Computed values

1. Ag in place of one Al atom 2.8 Å below the Al-terminated RuAl(100) surface: rev-vdW-DF2 (remark: this method missed its lab check on pure metals) reaction energy ΔE for host + Ag(s) → Ag-substituted host + Al(s) 3.04 eV, solute segregation energy (zero at the corresponding site 5.8 Å deep, negative where this site is more stable) -0.32 eV
2. Ni_Rh substitutional defect 0.5 Å beneath the Si-terminated MnP-type RhSi(011) surface, cell edges b₀ < a₀ < c₀: RPBE on rescaled rev-vdW-DF2 geometries (remark: the same calculation in rev-vdW-DF2 missed its lab check on pure metals) substitution energy relative to bulk Rh and ferromagnetic bulk Ni 0.53 eV, solute segregation energy (zero at the corresponding site 3.3 Å deep, negative where this site is more stable) -0.10 eV
3. substitutional O on the Ti site 1.0 Å below the Si-terminated C49-TiSi₂(021) surface, axes a < c < b, O relaxes off the site: r²SCAN+rVV10 on rescaled rev-vdW-DF2 geometries (remark: the same calculation in rev-vdW-DF2 missed its lab check on pure metals; the real surface would probably be partly covered by its own adatoms) substitutional formation energy E_f (μ_O from gaseous H₂O minus H₂, μ_Ti from bulk solid Ti) 2.05 eV, solute segregation energy (zero at the corresponding site 4.5 Å deep, negative where this site is more stable) -1.55 eV
4. Al in place of one Si atom 4.4 Å below the Si-terminated tetragonal MoSi2(112) surface: BEEF-vdW on rescaled rev-vdW-DF2 geometries (remark: the same calculation in rev-vdW-DF2 missed its lab check on pure metals) reaction energy ΔE for host + Al(s) → Al-substituted host + Si(s) 0.17 eV
5. NiSi(111) slab with one In atom substituted at the Ni site 4.0 Å below its Ni/Si-terminated surface, cell edges b₀ < a₀ < c₀: r²SCAN+rVV10 on rescaled rev-vdW-DF2 geometries (remark: the same calculation in rev-vdW-DF2 missed its lab check on pure metals; metastable, as a structure with a displaced host atom lies over 1 eV lower) E_f(In_Ni) vs. InH₃(g) − 3/2 H₂(g) and FM solid Ni 1.64 eV
6. Ge in place of one Ru atom 2.1 Å below the Ru(0001) surface: RPBE on rescaled rev-vdW-DF2 geometries (remark: the same calculation in rev-vdW-DF2 missed its lab check on pure metals) reaction energy ΔE for host + Ge(s) → Ge-substituted host + Ru(s) 0.15 eV, solute segregation energy (zero at the corresponding site 4.2 Å deep, negative where this site is more stable) -0.13 eV
7. B substituting for one Si atom in the top layer of the Co/Si-terminated CoSi₂(110) surface: r²SCAN+rVV10 on rescaled rev-vdW-DF2 geometries (remark: the same calculation in rev-vdW-DF2 missed its lab check on pure metals) substitutional incorporation energy (B source: gaseous BH₃ minus 3/2 H₂, Si sink: crystalline Si) 0.18 eV, solute segregation energy (zero at the corresponding site 3.8 Å deep, negative where this site is more stable) -0.31 eV
8. Zr substituting for one Mo atom at a depth of 4.4 Å in Mo(110): rev-vdW-DF2 (remark: this method missed its lab check on pure metals) reaction energy ΔE for host + Zr(s) → Zr-substituted host + Mo(s) -0.25 eV